First-principles data

UOs₂SiC (space group Cmcm)
functional: r2SCAN
formation energy: -0.42 eV per atom

Tl₃InO₆ (space group Ia-3)
functional: r2SCAN
formation energy: -1.05 eV per atom

La₃LuMo₆O₂₄ (space group P1), spin-restricted
functional: r²SCANh
formation energy: -2.71 eV per atom

TiTa₂O₃ (space group P4/mmm)
functional: r2SCAN
formation energy: -2.39 eV per atom

CsTlMgSnO4 (space group R3)
functional: HSE06
formation energy: -1.64 eV per atom

CrAs2 (space group C2/m), no spin
functional: r2SCAN
formation energy: -0.02 eV per atom

Cu₃MgCdIn₃Si₄S₁₆ (space group P-4)
functional: r2SCAN
formation energy: -0.78 eV per atom

Sc₇C₂O₆ (space group R-3m)
functional: r2SCAN
formation energy: -2.79 eV per atom

BaGa2Se4 (space group Cccm)
functional: r2SCAN
formation energy: -1.28 eV per atom

Rh5Bi8 (space group C2/m)
functional: r²SCAN+rVV10
formation energy: -0.18 eV per atom

MgTi(BO₃)₂ (space group R-3)
functional: r2SCAN
formation energy: -2.92 eV per atom

Cu₃Ti₂Ta₂O₁₂ (space group Pn-3)
functional: r²SCAN+U
formation energy: -2.47 eV per atom